DFT results

trigonal Sn$_{2}$NbS$_{2}$Se$_{4}$ in P3m1, No. 156 (ε$_{biax}$ = +1.2% in the (0001) plane) was studied in rev-vdW-DF2, where its volume equals 23.3 Å³/atom.